Calculated properties

| formula | system | functional | remark | result |
|---|---|---|---|---|
| gaseous TaF5(PMe3) | - | PBE0-D3(BJ) | - | permanent electric dipole moment 6.33 D; energy of the highest occupied molecular orbital -8.22 eV; calculated HOMO/LUMO gap, ΔE<sub>H</sub>-L 6.74 eV; ZPE correction to the electronic energy 329.3 kJ mol⁻¹; standard entropy S° at 298 K 524 J/(mol K); harmonic IR peak position of the most intense band 629 cm^-1 |
| pair of neutral Cd and Pt atoms in vacuum | lowest electronic state located, positive if the negative end points away from Pt | scalar-relativistic r2SCAN | - | dipole moment at R = 0.4 Å 1.39 D; dipole moment at R = 0.45 Å -0.01 D; dipole moment at R = 0.5 Å -1.60 D; dipole moment at R = 0.6 Å 1.02 D; dipole moment at R = 0.7 Å 0.25 D; dipole moment at R = 0.8 Å 0.52 D |
| gaseous CCl2I2 | name: dichlorodiiodomethane | ωB97M-V without VV10//ωB97X-D3(BJ) | - | net dipole moment 0.52 D |
| gaseous MoCl5(OEt) | - | PBE0-D3(BJ) | - | permanent electric dipole moment 4.47 D; energy of the highest occupied molecular orbital -8.62 eV; calculated HOMO/LUMO gap, ΔE<sub>H</sub>-L 3.28 eV; ZPE correction to the electronic energy 203.2 kJ mol⁻¹; standard entropy S° at 298 K 487 J/(mol K); harmonic IR peak position of the most intense band 386 cm^-1 |
| gaseous TiCpCl2 | name: dichloro(cyclopentadienyl)titanium | ωB97M-V without VV10//ωB97X-D3(BJ) | - | net dipole moment 3.77 D |
| gaseous TeMe(NHMe) | name: methyl(methylamido)tellurium | ωB97M-V without VV10//ωB97X-D3(BJ) | - | net dipole moment 1.78 D |
| pair of neutral La and Hf atoms in vacuum | lowest electronic state located, positive if the negative end points away from Hf | scalar-relativistic r2SCAN | - | dipole moment at R = 0.4 Å 1.15 D; dipole moment at R = 0.45 Å 2.20 D; dipole moment at R = 0.5 Å 1.65 D; dipole moment at R = 0.6 Å -2.95 D; dipole moment at R = 0.7 Å -5.58 D; dipole moment at R = 0.8 Å -6.44 D |
| gaseous PdCp | name: (cyclopentadienyl)palladium | ωB97M-V without VV10//ωB97X-D3(BJ) | a structure keeps a stray imaginary mode | net dipole moment 1.65 D |
| gaseous AsH2Ph | - | PBE0-D3(BJ) | - | permanent electric dipole moment 1.00 D; energy of the highest occupied molecular orbital -7.38 eV; calculated HOMO/LUMO gap, ΔE<sub>H</sub>-L 6.62 eV; ZPE correction to the electronic energy 279.4 kJ mol⁻¹; standard entropy S° at 298 K 352 J/(mol K); harmonic IR peak position of the most intense band 2186 cm^-1 |
| gaseous AsH2(NMe2) | - | PBE0-D3(BJ) | - | permanent electric dipole moment 0.80 D; energy of the highest occupied molecular orbital -6.51 eV; calculated HOMO/LUMO gap, ΔE<sub>H</sub>-L 6.18 eV; ZPE correction to the electronic energy 256.9 kJ mol⁻¹; standard entropy S° at 298 K 332 J/(mol K); harmonic IR peak position of the most intense band 2066 cm^-1 |
| gaseous Ir(C5Me5)(C2H4) | name: (ethylene)(pentamethylcyclopentadienyl)iridium | ωB97M-V without VV10//ωB97X-D3(BJ) | - | net dipole moment 2.75 D |
| gaseous Li(C5Me5) | - | PBE0-D3(BJ) | - | permanent electric dipole moment 3.34 D; energy of the highest occupied molecular orbital -5.20 eV; calculated HOMO/LUMO gap, ΔE<sub>H</sub>-L 4.41 eV; ZPE correction to the electronic energy 584.8 kJ mol⁻¹; standard entropy S° at 298 K 442 J/(mol K); harmonic IR peak position of the most intense band 3024 cm^-1 |
| gaseous [AlH2Et]2 | - | PBE0-D3(BJ) | - | permanent electric dipole moment 0.00 D; energy of the highest occupied molecular orbital -7.53 eV; calculated HOMO/LUMO gap, ΔE<sub>H</sub>-L 7.01 eV; ZPE correction to the electronic energy 419.7 kJ mol⁻¹; standard entropy S° at 298 K 419 J/(mol K); harmonic IR peak position of the most intense band 1449 cm^-1 |
| gaseous Al(SiMe3)Cl2 | - | PBE0-D3(BJ) | - | permanent electric dipole moment 3.17 D; energy of the highest occupied molecular orbital -7.47 eV; calculated HOMO/LUMO gap, ΔE<sub>H</sub>-L 5.90 eV; ZPE correction to the electronic energy 301.2 kJ mol⁻¹; standard entropy S° at 298 K 465 J/(mol K); harmonic IR peak position of the most intense band 868 cm^-1 |
| gaseous Ru(C5Me5)(CO)2Cl | from the crystal with space group P21/c, 4 formula units per primitive cell | rev-vdW-DF2 | - | permanent electric dipole moment (μ) 7.49 D; average Ru–Cl bond length 2.406 Å; average Ru–C bond length 2.151 Å |
| pair of neutral P and Ru atoms in vacuum | lowest electronic state located, positive if the negative end points away from Ru | scalar-relativistic r2SCAN | - | dipole moment at R = 0.2 Å 0.44 D; dipole moment at R = 0.25 Å -0.78 D; dipole moment at R = 0.3 Å -1.76 D; dipole moment at R = 0.35 Å 0.24 D; dipole moment at R = 0.4 Å -0.49 D; dipole moment at R = 0.45 Å -0.52 D |
| gaseous SiH(NHtBu)2 | name: bis(tert-butylamido)hydridosilicon | ωB97M-V without VV10//ωB97X-D3(BJ) | - | net dipole moment 1.00 D |
| pair of neutral Zr and In atoms in vacuum | lowest electronic state located, positive if the negative end points away from In | scalar-relativistic r2SCAN | - | dipole moment at R = 0.3 Å -1.23 D; dipole moment at R = 0.35 Å -2.87 D; dipole moment at R = 0.4 Å 0.27 D; dipole moment at R = 0.45 Å -0.96 D; dipole moment at R = 0.5 Å -3.10 D; dipole moment at R = 0.6 Å -4.29 D |
| gaseous CH2Br2 | name: dibromomethane | ωB97M-V without VV10//ωB97X-D3(BJ) | - | net dipole moment 1.42 D; mean static electronic polarisability 8.60 Å^3 |
| an isolated pair of neutral Y and Pb atoms | lowest electronic state found, positive if the Pb end is positive | scalar-relativistic r2SCAN | - | dipole moment at R = 0.8 Å -5.24 D; dipole moment at R = 0.9 Å -5.35 D; dipole moment at R = 1 Å -5.83 D; dipole moment at R = 1.1 Å -6.39 D; dipole moment at R = 1.2 Å -6.82 D; dipole moment at R = 1.3 Å -6.99 D |
| gaseous WH2 | name: tungsten dihydride | ωB97M-V without VV10//ωB97X-D3(BJ) | - | net dipole moment 2.21 D |
| pair of neutral Ca and Sn atoms in vacuum | lowest electronic state located, positive if the negative end points away from Sn | scalar-relativistic r2SCAN | - | dipole moment at R = 0.6 Å -3.76 D; dipole moment at R = 0.7 Å -2.35 D; dipole moment at R = 0.8 Å -1.79 D; dipole moment at R = 0.9 Å -2.00 D; dipole moment at R = 1 Å -4.85 D; dipole moment at R = 1.1 Å -5.52 D |
| gaseous SnF3 | - | PBE0-D3(BJ) | - | permanent electric dipole moment 3.10 D; energy of the highest occupied molecular orbital -8.77 eV; calculated HOMO/LUMO gap, ΔE<sub>H</sub>-L 3.22 eV; ZPE correction to the electronic energy 14.0 kJ mol⁻¹; standard entropy S° at 298 K 316 J/(mol K); harmonic IR peak position of the most intense band 625 cm^-1 |
| gaseous NbCl4F, the monomer of Nb4Cl16F4 | from the crystal with space group P-1, 1 formula unit per primitive cell | rev-vdW-DF2 | - | permanent electric dipole moment (μ) 0.32 D; lowest normal-mode frequency (harmonic) 63 cm^-1 |